Mg2In2O5 (R3m), -1.5% uniaxial strain along [0001]; DFT (r2SCAN); energy relative to the unstrained cell: 1.579 meV/atom; uniaxial stress, positive in tension: -2.600 GPa